formula & symmetry & functional & result \\
\hline
tetragonal Li2HgI4 & I-42m, No. 121 & r2SCAN shifted to the HSE06 gap + spin-orbit coupling & static refractive index n(0) 2.06; electronic part of the relative permittivity (ε_el) 4.23; real part of the complex refractive index at 589 nm 2.19; long-wavelength refractive-index anisotropy 0.033; double refraction for 589 nm light 0.045; direct optical absorption onset E_onset at 1 μm⁻¹ 2.75 eV \\
orthorhombic C4H3N3O & Pna2_1, No. 33 & r2SCAN+rVV10 shifted to the HSE06 gap & static refractive index n(0) 1.81; electronic part of the relative permittivity (ε_el) 3.28; real part of the complex refractive index at 589 nm 1.86; long-wavelength refractive-index anisotropy 0.489; double refraction for 589 nm light 0.561; Abbe's number 20 \\
tetragonal KMnCl2F & P4/mmm, No. 123 & r2SCAN+U shifted to the HSE06 gap & static refractive index n(0) 1.66; electronic part of the relative permittivity (ε_el) 2.76; real part of the complex refractive index at 589 nm 1.68; long-wavelength refractive-index anisotropy 0.084; double refraction for 589 nm light 0.092; Abbe's number 45 \\
tetragonal NiPdTeO6 & P4_2nm, No. 102 & r2SCAN+U shifted to the HSE06 gap & static refractive index n(0) 2.65; electronic part of the relative permittivity (ε_el) 7.01; real part of the complex refractive index at 589 nm 3.08; long-wavelength refractive-index anisotropy 0.216; double refraction for 589 nm light 0.193; direct optical absorption onset E_onset at 1 μm⁻¹ 2.21 eV \\
Tl4ZrS4 & P-1 & r2SCAN+rVV10 shifted to the HSE06 gap & static refractive index n(0) 3.05; electronic part of the relative permittivity (ε_el) 9.28; real part of the complex refractive index at 589 nm 3.59; long-wavelength refractive-index anisotropy 0.070; double refraction for 589 nm light 0.109; direct optical absorption onset E_onset at 1 μm⁻¹ 2.31 eV \\
monoclinic Li2CaThS4 & P2/m, No. 10 & r2SCAN shifted to the HSE06 gap & static refractive index n(0) 2.28; electronic part of the relative permittivity (ε_el) 5.20; real part of the complex refractive index at 589 nm 2.39; long-wavelength refractive-index anisotropy 0.092; double refraction for 589 nm light 0.104; Abbe's number 15 \\
monoclinic Li2CePmSe4 & P2/m, No. 10 & r2SCAN shifted to the HSE06 gap & static refractive index n(0) 2.31; electronic part of the relative permittivity (ε_el) 5.34; real part of the complex refractive index at 589 nm 2.42; long-wavelength refractive-index anisotropy 0.093; double refraction for 589 nm light 0.117; direct optical absorption onset E_onset at 1 μm⁻¹ 2.62 eV \\
monoclinic C5H5O2N3 & P2_1/m, No. 11 & r2SCAN+rVV10 shifted to the HSE06 gap & static refractive index n(0) 1.71; electronic part of the relative permittivity (ε_el) 2.92; real part of the complex refractive index at 589 nm 1.74; long-wavelength refractive-index anisotropy 0.343; double refraction for 589 nm light 0.371; Abbe's number 39 \\